We ran ωB97M-V//ωB97X-D3(BJ) on the gas-phase dissociation ZnMe(NiPr2)⁻ → ZnMe⁻ + NiPr2 (remark: not checked against measurements; the ion is at best metastable) and found that its dissociation energy at 0 K is 1.86 eV.

We ran rev-vdW-DF2//r2SCAN+rVV10 on the etch step (*N)2(*NH)Si(OH) + HCl(g) → (*N)2(*NH)SiCl + H2O(g) (HCl replacing OH) on β-Si3N4(0001) with OH and NH coverages of 6.0 and 6.0 nm⁻² (in-plane cell area of 1.50 nm²) (remark: not checked against measurements; the surface is metastable, as it has a lower form) and found that its energy change on adsorption of the intact reactant (negative if bound) is -0.34 eV, its energy of reaction for infinitely separated reactants and products is 0.29 eV, its ΔE (separated reactants → adsorbed products) is -0.12 eV and its desorption energy of the gas-phase product is 0.41 eV.